Calculated properties

Formula	Symmetry	Functional	Pressure coefficient dω/dp of the highest optical phonon [cm-1/GPa]	γ_i of the highest-frequency mode	Minimum mode Grüneisen parameter for frequencies at or above 50 cm-1	Bulk modulus (K) [GPa]
Y3MnAlS7	P6_3	r2SCAN	7.4	0.96	-0.2	63